Simulation summary

the Pb(100)/1L PtSe₂ contact was studied in r²SCAN+rVV10 with HSE06 band edges (remark: this method failed a lab check: a barrier's change between two contacts, against spectra), where its n-type Schottky barrier equals 0.648 eV and its p-type Schottky barrier equals 1.093 eV. Within r²SCAN+rVV10 with HSE06 band edges, Fm-3m ZrN(100) on Ibam Ba2ZnSb2(010) (remark: this method failed a lab check: a barrier's change between two metals on one substrate) is found to have an n-type Schottky barrier of 0.12 eV and a p-type Schottky barrier of 0.50 eV. Within r²SCAN with HSE06 band edges, a film of YB₁₂ on AlGaN₂(0001) (remark: this method failed its lab check) is found to have an n-type Schottky barrier of 0.59 eV and a p-type Schottky barrier of 3.59 eV. Within r²SCAN+rVV10 with HSE06 band edges, monolayer ZrSe2 on Zn(10-10) (remark: this method failed a lab check: a barrier's change between two contacts, against spectra) is found to have an n-type Schottky barrier of 0.264 eV and a p-type Schottky barrier of 0.778 eV. a film of LaSi on CdZnTe₂(001) was studied in r²SCAN with HSE06 band edges (remark: this method failed a lab check: a barrier's change between two contacts on one III–V crystal; this method failed a lab check: a barrier's change between two nitrides or other such compounds on Si or Ge), where its n-type Schottky barrier equals 0.28 eV and its p-type Schottky barrier equals 1.20 eV. Within r²SCAN+rVV10 with HSE06 band edges, Au(001) on YAlO3(100) (orthorhombic perovskite structure) is found to have an n-type Schottky barrier of 3.78 eV. Within r²SCAN with HSE06 band edges, FeCo2Al on 3C-SiC(110) (remark: this method failed its lab check) is found to have an n-type Schottky barrier of 0.76 eV and a p-type Schottky barrier of 1.47 eV. rhombohedral LaAlO₃(0001) covered by hexagonal Hf(0001) was studied in r²SCAN+rVV10 with HSE06 band edges (remark: this method failed a lab check: a barrier's change between two metals on one substrate), where its n-type Schottky barrier equals 1.20 eV and its p-type Schottky barrier equals 4.05 eV.